TiScLa2O6 (P21/c); r²SCAN+U; effective electron mass at 4° to the c direction: 1.1 mₑ; electron mass parallel to the b-axis: 1.4 mₑ; electron effective mass at 4° from the normal to the bc plane: 1.8 mₑ
Fe6MnCr (R-3m); r2SCAN; Cr 3d projected DOS at the Fermi level (states/eV per Cr atom): 0.70; Mn 3d projected DOS at the Fermi level (states/eV per Mn atom): 0.91; Fe 3d projected DOS at the Fermi level (states/eV per Fe atom): 0.64
Ta2Ni9Al (P4/mmm); r2SCAN; σ_abs/V for a small spherical nanoparticle in water at λ = 400–700 nm: 9.4 μm²/μm³; σ_abs/V for a small spherical nanoparticle in water at λ = 700–1350 nm: 2.2 μm²/μm³
RhVO4 (Pnc2); r2SCAN; calculated smallest direct gap: 0.64 eV
C11H12ClNO4S (P-1); r²SCAN+rVV10 shifted to the HSE06 gap; refractive index at 589 nm for light polarized at 24° to b: 1.57; 589 nm refractive index along an indicatrix axis inclined at 37° to a: 1.91; n(589 nm) at 43° from c: 2.11
FeRhPt14 (Amm2); r2SCAN; V/N: 15 Å3/atom
Mo2RhB2 (Immm); r2SCAN; elastic stiffness C44: 106 GPa; elastic stiffness C55: 217 GPa; elastic stiffness C66: 207 GPa
Eu2Fe2Ge2C (C2/m); r2SCAN; formation energy: -0.4 eV/atom
SnPt3La2Si4 (P-4m2); r2SCAN; d_NN(Pt–Si): 2.40 Å; d_NN(Sn–Si): 2.65 Å; d_NN(La–Si): 3.25 Å
NaHg2AcF8 (P2/m); r2SCAN; mean Bader effective charge Q_B of Na: 0.92 e; mean Bader effective charge Q_B of Hg: 1.35 e; mean Bader effective charge Q_B of Ac: 2.48 e; mean Bader effective charge Q_B of F: -0.76 e
Li2Mo(PO4)2 (Cc); r²SCAN+U; electron DOS effective mass: 11 mₑ; effective density of states in the conduction band at room temperature: 9.8e+20 cm⁻³; energy distance to the next-lowest conduction band with the same spin orientation: 0.00 eV; separation between the spin-up and spin-down conduction band minima: 1.18 eV; m_h: 4.5 mₑ; hole DOS effective mass: 4.3 mₑ
BiLiF6 (R-3); r²SCAN shifted to the HSE06 gap; direct absorption onset at α = 1 μm⁻¹: 5.34 eV; calculated excess of the optical onset over the energy gap: 0.17 eV; direct absorption onset at α = 10 μm⁻¹: 5.51 eV; 589 nm absorption coefficient due to k-conserving transitions: 0.00 per μm; η_max of an ideal 0.5 μm thick solar cell (direct transitions only): 0.0 %
Sn6Ag6Ca (Immm); r2SCAN; electronic density of states N(E_F) with SO coupling: 0.33 per eV per atom
Pd4Pt7Sb (C2/m), 121Sb Mössbauer spectrum; r2SCAN; isomer shift at Sb nuclei (InSb standard): 2.23 mm/s; Sb Mössbauer quadrupole coupling constant e²qQ: 0.95 mm/s; antimony electric field gradient (V_zz): -2.16 ×10²¹ V/m²; quadrupole asymmetry parameter for antimony: 0.28
Ba2MgAl7 (P-4m2); r2SCAN; Bader volume averaged over Ba sites: 27.3 Å^3; Bader volume averaged over Mg sites: 8.3 Å^3; Bader volume averaged over Al sites: 25.8 Å^3
Rh3CaGe7 (R-3c); r2SCAN; DOS at E_F: 0.25 per eV per atom
Fe2AgRbCl8 (C2/m); HSE06; calculated smallest direct gap: 2.70 eV
Cu2BiO4 (Fddd); r²SCAN+U; ρλ product along the least favorable axis: 85.3 ×10⁻¹⁶ Ω m²
RhMgY2O6 (P21/c); r2SCAN; hydrostatic pressure coefficient of the energy gap: -3.9 meV/GPa; calculated band-gap deformation potential dE_g/d ln V: 0.69 eV; calculated slope of the minimum direct gap vs. ln(V/V_0): 0.70 eV; volume scaling exponent of the magnetic moment: 0.40; inverse volume compressibility: 178 GPa
Zn2MgSrF8 (Cmmm); r2SCAN; elastic stiffness C11: 182 GPa; elastic stiffness C12: 21.3 GPa; elastic stiffness C13: 88.7 GPa; elastic stiffness C22: 178 GPa; elastic stiffness C23: 36.1 GPa; elastic stiffness C33: 166 GPa
KTlVCl4 (I4mm); r²SCAN+U+rVV10; V/N: 27 Å3/atom
SnInY4N2 (P-6m2); r2SCAN; indium electric field gradient (V_zz): -31.4 ×10²¹ V/m²; quadrupole asymmetry parameter for indium: 0.00; magnitude of C_Q(In): 585 MHz; In NQR frequency ν_NQR (highest line): 97.6 MHz; tin electric field gradient (V_zz): -35.8 ×10²¹ V/m²; quadrupole asymmetry parameter for tin: 0.00
Mn2Nd (Ama2); r2SCAN; Mn–Mn nearest-neighbor distance: 2.75 Å; d_NN(Nd–Mn): 3.23 Å
Zn4Ni4La3 (Immm); r2SCAN; ρλ product along the least favorable axis: 28.9 ×10⁻¹⁶ Ω m²